First-principles data

1. triclinic Mg5ZnTe2SSe3 (space group P1): OFR2 calculated Eg 2.58 eV